* non-crystalline InGaZnO4 formed by cooling at 270 kelvin per picosecond, In atom (bonded to 6 O; 3.84 Å from the defect) at an O vacancy holding two H (charge +2; as one H on metal and a hydroxyl; the missing O was bonded to 2 In, 1 Ga and 1 Zn; nearest metals Ga at 1.7 Å, Zn at 2.2 Å, In at 2.3 Å, In at 2.3 Å and In at 3.7 Å): r2SCAN (remark: not checked against measurements; a learned potential made the glass; without the cell's charged background, about 0.2 eV higher per unit of positive charge; with the core hole its sign may differ) In 1s binding energy shift in the initial-state approximation, relative to the In mean in the pristine film 0.18 eV, change in the atom's initial-state In 1s binding energy on introducing the defect 0.12 eV